| compound | symmetry | system | functional | result |
|---|---|---|---|---|
| cesium tantalum selenide Cs4Ta7Se14 | Pm, no. 6 | - | r²SCAN | density ρ 7.07 g/cm3; decomposition energy ΔE_d (compound minus competing phases) 13 meV atom⁻¹; E_coh per atom 4.90 eV per atom; DOS at E_F 0.38 per eV per atom |
| Mo3Ru intermetallic | Pm-3n, no. 223 | (221) surface | r²SCAN | surface energy γ 3.10 J m-2 |